Task: estimate the r²SCAN result for substitutional Os on the Ga site (Os_Ga) in ZB GaAs (charge +1).
Answer: ⟨q_Bader⟩ over 4 As atoms at 2.4 Å from the defect centre -0.43 e and ⟨q_Bader⟩ over 12 Ga atoms at 4.0 Å from the defect centre 0.65 e